Computed values

Task: estimate the mBEEF result for a neutral nitrogen self-interstitial in HC₂N₃ [Cmc2₁] (simulation box of 48 atoms).
Answer: M_tot per cell 1 μ_B and maximum local spin moment 0.549 μ_B

Q: What does PBEsol give for a cadmium-for-thallium substitution in K₂TlInO₄ [P2/m] (1 in every 6 substituted)?
A: The M_tot per cell is 1 μ_B and the maximum local spin moment is 0.154 μ_B.

Q: What does r²SCAN+rVV10 give for Pb substituting for Al in Sr3Al2As4 [C2/c] (1 in 8)?
A: The M_tot per cell is 1 μ_B and the maximum local spin moment is 0.106 μ_B.

Task: estimate the r²SCAN+D3(BJ) result for a tin-for-aluminum substitution in LuAlB₂O₆ [R-3] (1 in every 4 substituted).
Answer: M_tot per cell 1 μ_B and maximum local spin moment 0.273 μ_B

Q: What does r2SCAN give for a lead-for-indium substitution in InGa₅P₃As₃ [P3m1] (1 in every 4 substituted) (remark: doubtful)?
A: The M_tot per cell is 0.734 μ_B and the maximum local spin moment is 0.110 μ_B.

Q: What does BLYP give for a neutral antimony-on-cadmium antisite in BaCaCdSb₂ [Cmc2₁] (simulation box of 30 atoms) (remark: doubtful: the moment doesn't fit the electron count, so bands are partly filled on this k-mesh)?
A: The M_tot per cell is 0.667 μ_B and the maximum local spin moment is 0.187 μ_B.

Q: What does r2SCAN give for K substituting for Ba in Ba2OsInO6 [Fm-3m] (1 in 6) (remark: not the ground state)?
A: The M_tot per cell is 8 μ_B and the maximum local spin moment is 1.487 μ_B.

Task: estimate the Hartree-Fock result for a zirconium-for-titanium substitution in NiCr₂TiO₆ [R3] (1 in every 4 substituted).
Answer: M_tot per cell 16 μ_B and maximum local spin moment 2.750 μ_B